ThBiSe [P4/nmm], substitutional lutetium on the thorium site, 1 out of 8 | PET-MAD-S 1.6 (machine-learned potential) | substitution energy 0.18 eV
TaMoSe4 [P-6m2], As substituting for Se (next to 3 Mo), 1 in 16 | rVV10 (remark: doubtful) | density of states within about 0.4 eV of the Fermi level 0.497 states/eV per atom
Nb2Cr2CN [P4mm] | SevenNet-0 (machine-learned potential) | shear modulus (Hill average) 72.36 GPa | Young's modulus (Hill average) 198.5 GPa | elastic constant C11 342.0 GPa | elastic constant C12 273.2 GPa | elastic constant C13 191.2 GPa | elastic constant C33 337.2 GPa
ordered Zn₀.₂₅Hg₀.₇₅S [P4̄3m] | WC (remark: doubtful: it includes the strain energy of another functional's geometry) | formation energy -0.32 eV per atom
AgInBi [Imm2] | DFT (PBEsol) | formation energy 0.09 eV per atom
VNbO₄ [I4̄m2], (100) facet, 5.8-Å-thick slab | RPBE | density of states within about 0.2 eV of the Fermi level 0.268 states/eV per atom | spin polarisation near the Fermi level 34.24 % | largest spin moment on one atom 1.420 μB
GeSi2N4 [P21/m], neutral N vacancy (site 3 of 4), 28-atom cell | HSE06 hybrid DFT | calculated widest gap near the Fermi level 2.289 eV | calculated gap between filled and empty levels 0.000 eV
ordered MgAl₀.₂₅In₀.₇₅ [R3̄m] | DFT-LDA | volume 21.3 Å³ per atom
NbWSi₄ [Cmmm], (100) facet, 6.8-Å-thick slab | r2SCAN meta-GGA (remark: doubtful: it includes the strain energy of another functional's geometry) | surface energy 2.26 J/m²
Zr₂WMoAl₁₂ [Pmmm] | DFT (PBEsol) | density of states within about 0.4 eV of the Fermi level 0.349 states/eV per atom
ordered CeSi₀.₅Ge₀.₅ [Pmn2₁] | MACE-MPA-0 (machine-learned potential) | bulk modulus 62 GPa
clinopyroxene MgGeO3 [C2/c], (001) surface, 5.1 Å film | DFT (PBEsol) | electron affinity 3.60 eV